monoclinic Hf8Co4SnSb3 [Cm] by PBEsol → ΔE_f -0.5 eV per atom
triclinic Be3Zn3Si5GeAs12 [P1] by PBEsol → ΔE_f -0.2 eV per atom
monoclinic CuAg3Sb4 [Cm] by RPA@r2SCAN (remark: doubtful: it includes the strain energy of another functional's geometry) → ΔE_f 0.2 eV per atom
monoclinic HfSbSe4 [C2/m], free-standing 2D crystal, 1L by r2SCAN+D3(BJ) → ΔE_f -0.8 eV per atom